[r2SCAN] cubic YSn3, -1.2% uniaxial strain parallel to [111]: lowest optical phonon at the zone centre (negative if imaginary) = 63.08 cm⁻¹
[PET-OMAD-S (machine-learned potential)] SrAg2Si2 in I4/mmm, +2% biaxial strain in the (001) plane, other dimensions held: lowest optical phonon at the zone centre (negative if imaginary) = 76.92 cm⁻¹
[LDA] MoPtTe4 in P-6m2: lowest optical phonon at the zone centre (negative if imaginary) = 30.06 cm⁻¹
[Stillinger-Weber (force field)] ordered Cd0.8Zn0.2Te in R3m, no. 160: lowest optical phonon at the zone centre (negative if imaginary) = 28.42 cm⁻¹
[SevenNet-l3i5 (machine-learned potential)] Rb2ZnCoCl6 in P-3m1: lowest optical phonon at the zone centre (negative if imaginary) = 25.76 cm⁻¹
[MACE-MPA-0 (machine-learned potential)] ordered In0.5Ga0.5As0.5Sb0.5 in R3m, no. 160, +3.6% biaxial (0001) strain at constant perpendicular cell length: lowest optical phonon at the zone centre (negative if imaginary) = 49.59 cm⁻¹
[PBE] chalcopyrite MgSiN2, (001) in-plane biaxial strain of +0.75%: lowest optical phonon at the zone centre (negative if imaginary) = 282.4 cm⁻¹, mean electronic relative permittivity = 4.465
[PW91] anti-La2O3-type Mg3Sb2, -3% biaxial (10-10) strain at constant perpendicular cell length: lowest optical phonon at the zone centre (negative if imaginary) = 82.04 cm⁻¹